Simulation summary

Task: estimate the OFR2 result for a sodium substitutional on indium (NaIn) in rocksalt indium(II) selenide (Fm-3m) (1 out of 16) (remark: doubtful: it includes the strain energy of another functional's geometry).
Answer: ΔE_sub -1.51 eV

Q: What does r²SCAN give for the (100) surface of Pt3Si (Pnma) (11.0 Å film)?
A: The work function is 5.04 eV.

Task: estimate the MACE-MPA-0 (machine-learned potential) result for orthorhombic Ge3 Ta3 Ti2 V1 (Amm2).
Answer: shear sound speed (polycrystalline) 2.985 km/s and Debye temperature from elastic wave velocities 394.6 K

Q: What does MACE-MPA-0 (machine-learned potential) give for neutral titanium on the scandium site (TiSc) in tetragonal Ir9 Sc1 Ti2 (P4/mmm) (48-atom host supercell, chemical potentials taken from the elemental phases)?
A: The defect formation enthalpy ΔHf is -0.37 eV.

Q: What does HISS give for hexagonal Cu1 In1 Sc1(10-10) (P-62m) (6.3 Å slab) (remark: doubtful: it includes the strain energy of another functional's geometry)?
A: The surface energy σ is 1.58 J/m2.

Q: What does r2SCAN+D3(BJ) give for a chlorine substitutional on sulfur (ClS) (site 3 of 3) in hexagonal Mo3 S6 Se2 Ta1 (P-6m2) (1 out of 18)?
A: The ΔE_sub is 0.95 eV.

Q: What does HSE give for monoclinic Cu1 La6 Se5(010) (C2/m) (6.4 Å slab) (remark: doubtful: it includes the strain energy of another functional's geometry)?
A: The surface energy σ is 0.87 J/m2.

Task: estimate the HSE result for monoclinic Pt1 Sc6 Se5(010) (C2/m) (11.5 Å slab) (remark: doubtful: it includes the strain energy of another functional's geometry).
Answer: surface energy σ 0.76 J/m2

Task: estimate the rev-vdW-DF2 result for hexagonal Mo3 Se8 Ta1 (P-6m2).
Answer: near-Fermi-level density of states (DOS, window half-width ≈ 0.4 eV) 0.229 states/eV per atom

Q: What does HSE give for a neutral missing tantalum atom (VTa) in tetragonal Cr2 Ta1 W1 (P4/mmm) (32-atom host supercell)?
A: The near-Fermi-level density of states (DOS, window half-width ≈ 0.4 eV) is 0.514 states/eV per atom.

Q: What does PBEsol+DMFT give for WMoRhCo5 (Amm2)?
A: The theoretical bandgap is 0.00 eV.

Task: estimate the GGA-PBEsol result for tetragonal Ni2 Si2 Ti1(100) (P4/nmm) (7.1 Å slab).
Answer: theoretical bandgap 0.00 eV

Task: estimate the GGA-PBEsol result for an arsenic substitutional on phosphorus (AsP) in tetragonal gallium(III) phosphide (GaP) (P4_2/mnm) (1 out of 16).
Answer: ΔE_sub 0.21 eV

Q: What does HSE give for monoclinic Al2 Cu1(010) (P2_1/m) (9.7 Å slab) (remark: doubtful)?
A: The near-Fermi-level density of states (DOS, window half-width ≈ 0.2 eV) is 0.244 states/eV per atom.

Task: estimate the vdW-DF result for monoclinic Ir1 Y8 Zn2(110) (C2/m) (9.6 Å slab).
Answer: work function 2.21 eV

Task: estimate the GGA-PBEsol result for a neutral missing nitrogen atom (VN) (site 3 of 4) in trigonal Al3 As1 N2 (P3m1) (36-atom host supercell).
Answer: near-Fermi-level density of states (DOS, window half-width ≈ 0.4 eV) 0.239 states/eV per atom